Calculated properties

r2SCAN+SOC run on Nb7Rh6 (R-3m), (10-11) surface, 13.3 Å film finished: density of states within about 0.2 eV of the Fermi level = 1.034 states/eV per atom
GAM run on tetragonal B2Co2Mg (I4/mmm, No. 139) finished: density of states within about 0.4 eV of the Fermi level = 0.434 states/eV per atom
HLE17 run on tetragonal CdHg2MgSe4 (I-42m, No. 121), Bi_Hg center, 10% Bi substitution finished: calculated widest gap near the Fermi level = 1.128 eV, calculated gap between filled and empty levels = 0.000 eV
PBEsol run on orthorhombic CuFe2Pd6 (010) surface (Fmmm, No. 69), d_slab = 10.9 Å finished: mean distance to the nearest neighbour = 2.561 Å, distance between the film's outermost nuclei = 8.902 Å, shortest distance between two atoms = 2.533 Å